[DFT-r2SCAN] Be2Zn2SeTe3 (space group No. 8): harmonic average of the effective mass of holes over crystal directions = 0.293 m_0